Compound	System	Method	Energy of mixing from TaWS4 and TaWTe4 as such sheets [meV/atom]
TaWTe2S2	sheet	MACE-MPA-0 (machine-learned potential)	15.32